Calculations on the (100) surface of PdCuIn4 (space group I422) (13.2 Å film) with DFT-PBEsol yield a D(E) averaged from about 0.2 eV below to about 0.2 eV above EF of 0.443 states/eV per atom. Calculations on a Mg(Pd)^0 center (6-fold site) in trigonal MgZrPd (space group P31m, no. 157) (simulation box of 27 atoms) with DFT-r2SCAN (remark: doubtful: the average over energy may be far from the value at the Fermi level itself, and can even change the other way) yield a D(E) averaged from about 0.4 eV below to about 0.4 eV above EF of 0.793 states/eV per atom. Calculations on the tetragonal Cs2AgCuBr6 (100) surface (space group I4/mmm, no. 139) (14.8 Å thick) with SOGGA yield an ionization energy of 6.02 eV. Calculations on trigonal Ra2SrPo3 (space group P-3m1, no. 164) with PET-MAD-S 1.6 (machine-learned potential) yield a formation energy of -1.80 eV/atom. With SOGGA, we obtain for InBi3S2SeTe3 (space group Imm2) a D(E) averaged from about 0.4 eV below to about 0.4 eV above EF of 0.501 states/eV per atom. Calculations on the orthorhombic Ag9Cu (110) surface (space group Pmmm, no. 47) (4.6 Å thick) with r2SCAN+D3(BJ)-ATM yield a theoretical bandgap of 0.00 eV. With DFT-HSE06, we obtain for the orthorhombic ordered Mg0.5Hg0.5Te (100) surface (space group Pmn21, no. 31) (6.9 Å thick) a surface energy per unit area of 0.25 J/m². Calculations on a Ta(Hf) center in trigonal Cu2HfP2 (space group P-3m1, no. 164) (1 in every 6 substituted) with DFT (LDA) yield a D(E) averaged from about 0.4 eV below to about 0.4 eV above EF of 0.231 states/eV per atom. With DFT-r2SCAN, we obtain for a Vac(Pd)^0 center (site 4 of 4) in orthorhombic TiMoPd6 (space group Pmm2, no. 25) (simulation box of 32 atoms) a D(E) averaged from about 0.4 eV below to about 0.4 eV above EF of 0.667 states/eV per atom. Calculations on a Vac(Cd)^0 center (site 2 of 3) in trigonal Cd6S5Se (space group P31m, no. 157) (simulation box of 36 atoms) with DFT-r2SCAN (remark: doubtful: the moment doesn't fit the electron count, so bands are partly filled on this k-mesh) yield a M_tot per cell of 1.482 Bohr magnetons and a largest local magnetic moment (spin contribution) of 0.389 Bohr magnetons. With r2SCAN+SOC, we obtain for cubic CrIr3 (space group Pm-3m, no. 221) a theoretical bandgap of 0.00 eV. Calculations on the (10-10) surface of CoIn6Bi2 (space group P-62m) (20.7 Å film) with vdW-DF3-opt1 (remark: doubtful: it includes the strain energy of another functional's geometry) yield a surface energy per unit area of 0.46 J/m².